DFT results

Formula; Case; Theory; Remark; Result
WOCl4* + Si* -> WOCl3* + SiCl* on W (110); -; RPBE//rev-vdW-DF2; this method puts whole depositions too far uphill; ΔEr (each adsorbed species calculated separately) -1.07 eV
amorphous BN with sp² bonding; reaction B-N + NH3 → B-NH2 + H-N of one molecule with one B-N bond, 3 typical bonds, averaged; PBE0-D3(BJ) on r2SCAN+rVV10 geometries; "barely checked against measurements; the glass is a bond-switching model; probably about 0.2 eV too low, to judge by coupled cluster on molecules; at some sites the attacked bond doesn't fully break; at some sites it includes the molecule's move from another atom, where it may react more easily; at some sites the molecule is no longer intact at the start"; Ea (from the molecule's lowest state next to the bond) 1.95 eV